Calculated properties

Compound  Space group  Case  Functional  Remark  Result
a regular Hf-O bond near the interface of amorphous HfO2 on amorphous SiO2  -  2.1 Å into the amorphous HfO2 from interface 1, total charge 0, reaction: among the atoms of Hf-O + NH3, a step that breaks Hf-O, Hf-O, Hf-O, Hf-O, Hf-O, Hf-O, Hf-O and N-H and forms Hf-O, Hf-N, Hf-O and O-H  r²SCAN  one path at one site in one model; a more direct path may be much lower; an end point may not be fully relaxed; more than one step, with one saddle converged; not checked against measurements  relative energy of the transition state (zero: separated neutral site and NH3 gas molecule) 2.19 eV
adlayer of chd on Ru(10-11)  -  1.59 nm² cell, chd: 1,3-cyclohexadiene  r²SCAN+rVV10//rev-vdW-DF2  not checked against measurements; lies above a mixture of thinner and denser layers in rev-vdW-DF2  coverage-averaged adsorption energy at 3.2/nm², per adsorbate, negative when stable -2.37 eV
non-crystalline In–Ga–Zn oxide with [In]:[Ga]:[Zn] = 4:1:1  -  O atom (bonded to 3 In and 1 Ga; 2.93 Å from the defect) at an O vacancy holding one H (charge +1; as H on metal; the missing O was bonded to 3 In and 1 Zn; nearest metals In at 2.0 Å, In at 2.2 Å, Zn at 2.3 Å, In at 2.4 Å and Zn at 3.2 Å)  HSE06 on r²SCAN geometries  such values missed their lab check; a learned potential made the glass  oxygen-17 quadrupolar coupling C_Q -3.10 MHz
exchange reaction HF + [NbO(OH)4(H2O)]⁻ ⇌ H2O + [NbOF(OH)3(H2O)]⁻ in aq. solution  -  -  r²SCAN-D4/SMD//B3LYP-D4 with 12 explicit outer waters  not checked against measurements, and ωB97M-V/SMD's mean absolute error on binding constants is 1.8 log units  decimal logarithm of the equilibrium constant K at 25 °C 3.7
α-molybdenum ditelluride  -  As-on-Mo substitution (As(Mo))  HSE06  this method missed its lab check  trap level Et − Ev (0/+1) 0.17 eV; trap depth Ec − Et (0/+1) 1.04 eV; trap level Et − Ev (−1/0) 0.65 eV; trap depth Ec − Et (−1/0) 0.56 eV
pristine W(110)  -  Mo atom (in MoO2; bonded to 2 O, and to 3 W of the surface) of the adsorbed product of the step MoO2Cl* → MoO2* + Cl* (earlier: MoO2Cl2 dissociates at its bond to Cl), coverage 0.88 per nm²  r²SCAN ΔSCF on r²SCAN+rVV10 geometries  not checked against measurements; the product may have lower forms; less sure for a transition metal in a compound  Mo 3d5/2 core-electron binding energy shift (ΔCEBE) from Mo attached to 2 O and 2 Cl in an isolated MoO2Cl2 molecule after adding the work function of the surface without adsorbate -7.39 eV; Mo 3d5/2 core-level shift excluding final-state screening (vs. Mo coordinated to 2 O and 2 Cl in MoO2Cl2 gas, adsorbate-free substrate work function added) -3.32 eV; final-state (screening) part of the Mo 3d5/2 shift (relative to Mo bonded to 2 O and 2 Cl in gaseous MoO2Cl2, after adding the adsorbate-free surface's work function) -4.07 eV
sulfur–iron neutral-atom pair in isolation  -  lowest electronic state found, head-on collision, by centre-of-mass energy  scalar-relativistic PBE0  not checked against measurements  distance of closest approach at 1 eV 1.548 angstrom; distance of closest approach at 3 eV 1.487 angstrom; distance of closest approach at 10 eV 1.339 angstrom; distance of closest approach at 30 eV 1.134 angstrom; distance of closest approach at 100 eV 0.884 angstrom; distance of closest approach at 300 eV 0.686 angstrom
rhodium aluminide (RhAl)  Pm-3m  (110) face  optB88-vdW//rev-vdW-DF2  not checked against measurements  work function φ 5.04 eV
MgAl2O4 spinel  Fd-3m  interstitial As  DD-RSH-CAM  a lower state may be missing; an unsure finite-size correction; the host's gap may be too wide; this method missed its lab check  trap level Et − Ev (+3/+5) 3.41 eV; trap depth Ec − Et (+3/+5) 5.83 eV
amorphous In-Zn oxide (In:Zn = 1:2)  -  In atom (bonded to 5 O; 2.93 Å from the defect) at interstitial H (charge +1; as a hydroxyl; nearest metals Zn at 2.3 Å, In at 2.6 Å, In at 2.8 Å, In at 2.9 Å and Zn at 3.2 Å)  r²SCAN  not checked against measurements; a learned potential made the glass; without the cell's charged background, about 0.2 eV higher per unit of positive charge; with the core hole its sign may differ  ΔEB(In 1s, initial state) with respect to the pristine-film In average 0.24 eV; initial-state contribution to the In 1s binding energy shift, referenced to the same atom with no defect present 0.10 eV
additional H atom in a-Pd78Cu6Si16  -  in one cell, at the most stable site, with nearby atoms Pd 1.81, Pd 1.81, Pd 1.87, Pd 1.87 Å away, without zero-point energy  RPBE on rescaled r²SCAN geometries  the same calculation in r2SCAN missed its lab check on diffusion barriers; a learned potential made the glass  solution energy E_sol at the lowest-energy site (per atom, referenced to H2 gas) -0.07 eV
a-SiO2 with a surface OH coverage of 4.1 per nm²  -  reaction MoF6 → MoF5* + F* at a full inhibitor layer of butylphosphonic acid (bound by BuPO3H2 + OH* → PC4H10O3* + H2O; 3.4 per nm²), less one molecule per cell,, 1.45 nm² cell  HSE06-D3(BJ)//r²SCAN+rVV10  not checked against measurements; an unconfirmed saddle; one patch of a glass that a learned potential made; the slab has a lower form  ETS − E(separated reactants) 0.75 eV; activation energy Ea referenced to the adsorbed state 1.71 eV